Simulation summary

PaSn₄ in I4/m, no. 87, (110)-oriented surface | GGA-PBEsol | electron work function: 4.32 eV
B₆MgV₂ in P6/mmm, no. 191, (0001)-oriented surface | r²SCAN | electron work function: 3.84 eV
LiS₄Ti₃ in P-3m1, no. 164, (10-11)-oriented surface | r²SCAN | electron work function: 3.74 eV
Ru2Be3Ge in P4/mmm, (101) surface | GGA-PBEsol | electron work function: 4.51 eV
BaSr3Be4Si4 in P-3m1, (0001) surface | r²SCAN | electron work function: 1.69 eV
IrSb in P63/mmc, (21-30) surface | GGA-PBEsol | electron work function: 4.86 eV
AuCd₂Hg in I4/mmm, no. 139, (110)-oriented surface | r²SCAN | electron work function: 4.04 eV
ReZr₈ in C2/m, no. 12, (31-2)-oriented surface | r²SCAN | electron work function: 3.89 eV
H₄Hg₂Sr₃ in I4/mmm, no. 139, (103)-oriented surface | r²SCAN | electron work function: 2.95 eV
AlGe₃Ru₄ in P4/mmm, no. 123, (104)-oriented surface | r²SCAN | electron work function: 4.78 eV
Ta3V5N10 in Cmcm, (112) surface | r²SCAN | electron work function: 4.22 eV
L10 CoNi in P4/mmm, (101) surface | r²SCAN | electron work function: 5.00 eV
C₃Mn₂U₂ in C2/m, no. 12, (001)-oriented surface | r²SCAN | electron work function: 3.38 eV
LaMnB4 in Cmmm, (021) surface | r²SCAN | electron work function: 3.40 eV
GeNbRh in Pnma, no. 62, (210)-oriented surface | r²SCAN+rVV10 | electron work function: 4.67 eV
N₃Zr₄ in I4/mmm, no. 139, (100)-oriented surface | r²SCAN | electron work function: 2.70 eV
Ag₄BaCd in P6/mmm, no. 191, (20-23)-oriented surface | GGA-PBEsol | electron work function: 3.54 eV
NiCuSi in P63/mmc, (0001) surface, no spin | r²SCAN | electron work function: 4.62 eV
Cr3CN2 in P4/mmm, (001) surface | r²SCAN | electron work function: 3.45 eV
ErHg₃Mg₂ in P-3m1, no. 164, (10-11)-oriented surface | LDA | electron work function: 4.10 eV
B₁₂Cr₂MoNd₃ in C2/m, no. 12, (223)-oriented surface | r²SCAN | electron work function: 3.62 eV
CaPb5 in P-3m1, (10-11) surface | r²SCAN | electron work function: 3.74 eV
PbTb₅Te₅ in C2/m, no. 12, (010)-oriented surface | r²SCAN+rVV10 | electron work function: 3.64 eV
HfGa2Al in P4/mmm, (212) surface | r²SCAN | electron work function: 4.19 eV
Ge₂Pt in Fm-3m, no. 225, (110)-oriented surface | r²SCAN | electron work function: 4.65 eV
B₆CoScV in Pbam, no. 55, (041)-oriented surface, without spin polarization | r²SCAN | electron work function: 4.54 eV
As₄Ta₅ in I4/m, no. 87, (110)-oriented surface | r²SCAN+rVV10 | electron work function: 4.08 eV
FeGe₂Mn in P2₁, no. 4, (100)-oriented surface | r²SCAN | electron work function: 4.52 eV
Mo₃O₁₂Sr₄Ti in P4/mmm, no. 123, (112)-oriented surface | r²SCAN | electron work function: 3.19 eV
MoV₂ in I4/mmm, no. 139, (001)-oriented surface | r²SCAN | electron work function: 3.71 eV
beta1-Cu3Al in Fm-3m, (111) surface | r²SCAN | electron work function: 4.46 eV
AlCu₂Yb in P6₃/mmc, no. 194, (10-13)-oriented surface | r²SCAN | electron work function: 3.59 eV